DFT results

Task: estimate the MS0 result for a gold-for-iridium substitution in Sr₂CaLaIr [P4/mmm] (1/6 substitution).
Answer: mean density of states in a window of roughly ±0.4 eV centred on EF 0.813 states/eV per atom

Q: What does HSE06 give for the (100) surface of PdAu [Pmma] (7.0 Å film)?
A: The mean density of states in a window of roughly ±0.2 eV centred on EF is 0.451 states/eV per atom.

Q: What does HSE06 give for a (112̄0)-oriented surface of Y₂CuAl₃ [P3m1] (film 8.9 angstroms in thickness)?
A: The mean density of states in a window of roughly ±0.2 eV centred on EF is 0.518 states/eV per atom.

Task: estimate the rev-vdW-DF2 result for a (100)-oriented surface of ordered In₀.₅Ga₀.₅P₀.₅Sb₀.₅ [Pmm2] (film 6.3 angstroms in thickness) (remark: doubtful).
Answer: work function φ 4.55 eV